First-principles data

amorphous In-Zn oxide (In:Zn = 1:1), Zn atom (bonded to 4 O; 3.05 Å from the defect) at interstitial H (charge -1; as a hydroxyl; nearest metals Zn at 2.3 Å, In at 2.5 Å, In at 2.6 Å, In at 2.8 Å and In at 2.8 Å) by r²SCAN (remark: such values missed their lab check; a learned potential made the glass; metals trap two of the electrons, and in HSE06 such forms are almost never as stable as charge +1; includes a lasting rearrangement of the glass; the sign means little, as η is near 1) → quadrupole coupling C_Q of ⁶⁷Zn 12.3 MHz, field-gradient asymmetry η 0.98